Calculated properties

| compound | symmetry | case | theory | remark | result |
|---|---|---|---|---|---|
| gas-phase dissociation AlCl3(C2H4)⁺ (in loosely held pieces) → AlCl2(C2H4) + Cl⁺ | - | - | ωB97M-V//ωB97X-D3(BJ) | not checked against measurements; DFT may falsely share the charge between the ion's pieces | dissociation energy (T = 0 K) 7.35 eV |
| 4H-SiC | #186 | C-site Nb (NbC), 4H, C(k) site, q = +1, off-center Nb, no phonon-carrier scattering, n_def = 1×10²⁰ cm⁻³, orientational average | r²SCAN + T-matrix and Boltzmann transport | this method missed its lab check on dopants that give free carriers; the defect's scattering is probably a little low | phonon thermal conductivity at room temperature with mean free paths limited to 20 nm by boundary scattering 20.1 W/(m·K); phonon thermal conductivity at room temperature with mean free paths limited to 100 nm by boundary scattering 35.6 W/(m·K); phonon thermal conductivity at room temperature with mean free paths limited to 1000 nm by boundary scattering 56.1 W/(m·K) |
| double-layer α-In2Se3 with an AcBbA lower layer (4-fold side up) and a BcCaB upper layer (4-fold side down) | - | anion sites in capitals, lowest plane first, at a biaxial strain of -4% | rev-vdW-DF2 | not checked against measurements; a layer's own planes slip at some shifts, so it may keep its form only by symmetry | potential step (top vacuum minus bottom vacuum) -16.7 mV; interlayer shear frequency ω_S in the rigid-layer model 10.8 cm⁻¹; ω_LBM (rigid layers) 20.7 cm⁻¹; atom-averaged electrostatic potential of the upper layer minus that of the lower layer -17.2 mV |
| amorphous TiO2 surface with an OH density of 4.1 nm⁻² | - | reaction O-H* + Ti(NMe2)4 → O-Ti(NMe2)3* + HNMe2 (Ti(NMe2)4 = tetrakis(dimethylamido)titanium) at a full inhibitor layer of butanethiol (bound by BuSH + OH* → C4H9S* + H2O; 2.7 per nm²), 1.46 nm² surface unit cell, gas-phase pressure of 10 Pa | transition-state theory on r²SCAN+rVV10 | not checked against measurements; a lower path may exist; a surface atom is drawn up, over an unknown barrier; from a constrained structure, not a true saddle; one patch of a glass that a learned potential made; the separated products may be too high; the top may be a constrained point on the way into the layer; with estimated vibrations | lg(r_net / s⁻¹) per site, competing pathways excluded, T = 150 °C -3.8; lg(r_net / s⁻¹) per site, competing pathways excluded, T = 250 °C -4.5; lg(r_net / s⁻¹) per site, competing pathways excluded, T = 350 °C -4.9 |
| Si-N bond breaking in silicon oxynitride (modeled by the cluster Si(OSiH3)3-NHSiH3) by H2O with assistance from H3PO4 in aqueous solution | - | 3 additional explicit water molecules, 1 M etchant, associative mechanism | ωB97M-V/C-PCM//B3LYP-D4 | this method missed its lab check; the change with temperature is unreliable; ωB97M-V's Si-N barriers are far below those from measured etch rates | log₁₀(k_TST/s⁻¹) per bond (80 °C, [etchant] = 1 M) 1.1; log₁₀(k_TST/s⁻¹) per bond (160 °C, [etchant] = 1 M) 1.3 |
| hydrogen-passivated silicon (110) surface | - | neutral Al atom on Si's site, 1.25 nm² surface cell | HSE06-D3(BJ)//r²SCAN+rVV10 | its electronic state is in doubt; its k-points omit Γ, so the gap may be too wide | calculated gap of the thin slab with its surface states (with Al in the third atomic layer) 0.13 eV; highest occupied level of the slab (with Al in the third atomic layer, relative to vacuum) -5.30 eV; lowest unoccupied level of the slab (with Al in the third atomic layer, relative to vacuum) -5.17 eV; calculated gap of the thin slab with its surface states (with Al in the fourth atomic layer) 0.13 eV; highest occupied level of the slab (with Al in the fourth atomic layer, relative to vacuum) -5.20 eV; lowest unoccupied level of the slab (with Al in the fourth atomic layer, relative to vacuum) -5.07 eV |
| amorphous InGaZnO4 (cooled at 270 K/ps) | - | In atom (bonded to 4 O; 3.58 Å from the defect) at an O vacancy (charge 0; the missing O was bonded to 2 In and 2 Zn; nearest metals In at 1.4 Å, Zn at 2.0 Å, Zn at 2.0 Å, Zn at 3.3 Å and Ga at 3.3 Å) | HSE06 on r²SCAN geometries | such values missed their lab check, which had only other elements; a learned potential made the glass; the structure isn't a minimum in HSE06; includes a lasting rearrangement of the glass | ¹¹⁵In nuclear quadrupole coupling constant (C_Q) 150 MHz |
| Cu native-oxide surrogate, Cu2O(100) with 5.6 bridging OH per square nanometer | - | reaction C3H9OSi* + H2 → C3H10OSi + H* at a full inhibitor layer of (dimethylamino)trimethylsilane (bound by SiMe3(NMe2) + H* → SiC3H9* + C2H7N; 2.8 per nm²), 1.43 nm² surface unit cell | HSE06-D3(BJ)//r²SCAN+rVV10 | r2SCAN+rVV10 missed its lab check on layers' densities and losses; the gaseous product is hardly bound there | energy of the adsorbed products relative to the separated reactants 0.61 eV |
| methylated amorphous SiO2 (a model of SiOCH), with 2.8 Si-CH3 and 1.4 OH per nm² | - | reaction C8H18O3P* + H2 → OctPO3H2 + H* at a full inhibitor layer of octylphosphonic acid (bound by OctPO3H2 + OH* → PC8H18O3* + H2O; 0.7 per nm²), 1.45 nm² cell, gas at 10 Pa | transition-state theory on HSE06-D3(BJ)//r²SCAN+rVV10 | r2SCAN+rVV10 missed its lab check on layers' densities and losses; one patch of a glass that a learned potential made; the slab may have a lower form | log10 of the first-order rate constant for desorption of the gaseous product in s⁻¹ at 250 °C 12.2 |
| the gas-phase dissociative ionization e⁻ + GeHEt → GeH + C2H5⁺ + 2 e⁻ | - | - | r²SCAN-D4//ωB97X-D3(BJ) | not checked against measurements | thermochemical threshold at 0 K 10.61 eV |
| gas-phase reaction WF6 + cyclo[OSiH2OSiH2OSiH2OSiH2] → W(OSiH2OSiH2OSiH2OSiH2F)F5 | - | second reactant: a molecular model of a siloxane ring of four Si; surface modeled: silica | PW6B95-D3(BJ)//ωB97X-D3(BJ) | not checked against measurements; part of the path wasn't followed, so the barrier may be higher | activation enthalpy at 298 K relative to the separated reactants on the singlet surface 63.9 kJ/mol |
| the Σ35 (513)[11-2] symmetric tilt grain boundary in fcc Au | - | - | PBEsol + Landauer transport | the same calculation in r2SCAN missed its lab check | specific resistance 0.198 fΩ m²; average reflection probability R 15.0 %; area-normalized Landauer conductance 0.7553 ×10¹⁵ S/m² |
| gaseous V(OH)2 | - | name: dihydroxovanadium | ωB97X-D3(BJ) | - | net atomic charge of vanadium in the Hirshfeld scheme 0.43 e; q_Hirshfeld per OH ligand -0.22 e; Hirshfeld spin density on V 2.99; Hirshfeld spin per OH ligand 0.01 |
| interstitial H in amorphous In2O3 | - | 180-atom sample no. 5, Fermi level at the conduction band minimum, against ½H2 | HISS | a learned potential made the glass; not checked against measurements | formation energy at the most stable site in charge state +1 -1.44 eV; lowest formation energy over sites at charge -1, considering only hydride configurations at -1 0.47 eV; formation energy at the energetically preferred site for a hydroxyl beside a pair of trapped electrons, net charge -1 -0.21 eV |
| W_Ga + H near the interface of amorphous Al2O3 on amorphous InGaZnO4 | - | d_int = 2.4 Å (in a-InGaZnO4, from interface #1) | HISS | one site in one model; not checked against measurements | ΔE_pass relative to H2 molecules, E_F at mid-gap of a-InGaZnO4 (negative = exothermic) -2.07 eV |
| gaseous Ni(NH2) | - | name: amidonickel | CCSD(T)//ωB97X-D3(BJ) | not checked against measurements; spin-contaminated | vertical ionisation energy (VIE) 7.61 eV; adiabatic ionization potential 7.63 eV; electron affinity (vertical) 0.76 eV |
| atomic P on the ferromagnetic Co(0001) surface | - | 2.1 P/nm², most stable site | RPBE on rescaled rev-vdW-DF2 geometries | the same calculation in rev-vdW-DF2 missed its lab check on pure metals | E_ads(P) vs. PH3(g) − 3/2 H2(g) (exothermic if < 0) -1.00 eV |
| single-layer GeS with the SnS-type structure | - | at +2% biaxial strain, uniform polarization reversal at fixed lattice, s is the path length over all atoms | r²SCAN+rVV10 | not checked against measurements | ferroelectric displacement of the metal ions along armchair at s = 0.22 Å 0.65 Å; ferroelectric displacement of the metal ions along armchair at s = 0.51 Å 0.46 Å; ferroelectric displacement of the metal ions along armchair at s = 0.76 Å 0.28 Å; ferroelectric displacement of the metal ions along armchair at s = 1.28 Å 0.02 Å; ferroelectric displacement of the metal ions along armchair at s = 1.62 Å 0.00 Å |
| bare Cu(111) | - | reaction [C2H2N3]* + HfCp(NMe2)3 → NMe2* + [C2H2N3]Hf(C5H5)(NMe2)2* (HfCp(NMe2)3 = (cyclopentadienyl)tris(dimethylamido)hafnium) at a full inhibitor layer of 1,2,4-triazole (bound by triazole → C2H2N3* + ½ H2; 5.4 per nm²), 1.48 nm² cell, gas at 10 Pa | transition-state theory on optB88-vdW//r²SCAN+rVV10 | not checked against measurements; a structure isn't fully relaxed; from a constrained structure, not a true saddle; the final products' energy is unknown; with estimated vibrations | lg(r_net / s⁻¹) per site, competing pathways excluded, T = 150 °C -23.7; lg(r_net / s⁻¹) per site, competing pathways excluded, T = 250 °C -16.9; lg(r_net / s⁻¹) per site, competing pathways excluded, T = 350 °C -14.3 |
| the aqueous cleavage of the Si-O bond of SiH2(OSiH3)-OSiH3 (a cluster model of hydrogen silsesquioxane) by HF with H3O⁺ | - | 3 further explicit waters, etchant at 1 mol/L, its parts already together, associative path | ωB97M-V/C-PCM//B3LYP-D4 | this method missed its lab check | G_rel of the reactant complex (RC) at 25 °C, with the infinitely separated reactants set to zero 40.9 kJ/mol; ΔG_TS1 vs. isolated reactants (Si–F bond making plus 2 H transfers, T = 25 °C) 75.1 kJ/mol; relative free energy ΔG of the adduct IM1 at 25 °C (separated reactants taken as zero) 69.0 kJ/mol; Gibbs free energy of the second intermediate (adduct) relative to the separated reactants at 25 °C 39.7 kJ/mol; Gibbs free energy at 25 °C of the 3rd activated complex (Si-O bond scission plus 3 hydrogen transfers) minus that of the isolated reactants 68.8 kJ/mol; ΔG_PC relative to isolated reactants (T = 25 °C) 21.9 kJ/mol |
| the gas-phase reaction TaF4(OEt) → TaF4(OH) + C2H4 | - | - | transition-state theory on ωB97M(2)//PBE0-D3(BJ) | not checked against measurements | log10 k_uni (s⁻¹) in the high-pressure limit at 200 °C -10.6; log10 k_uni (s⁻¹) in the high-pressure limit at 300 °C -6.4; log10 k_uni (s⁻¹) in the high-pressure limit at 400 °C -3.4 |
| the gas-phase ion-pair formation e⁻ + TiO(OH)2 → TiO(OH)⁺ + OH⁻ + e⁻ | - | - | ωB97M-V//ωB97X-D3(BJ) | not checked against measurements | thermochemical threshold at 0 K 10.68 eV |
| ZnSe | F-43m | perfect screw dislocation, Burgers vector 1/2⟨110⟩, line along ⟨110⟩, lowest core structure found, dipole array with cores 20 Å apart | HSE06 on r²SCAN geometries | this method missed its lab check | highest occupied level relative to the bulk VBM (bulk band gap 2.42 eV) 0.13 eV; E_LUMO − E_VBM(bulk) (bulk E_g = 2.42 eV) 2.31 eV |
| gaseous SiH2(OEt) | - | name: ethoxodihydridosilicon | ωB97M-V//ωB97X-D3(BJ) | - | cation relaxation energy (E_relaxed − E_neutral geometry) -1.11 eV; E(anion, optimized) − E(anion, neutral geometry) -0.72 eV |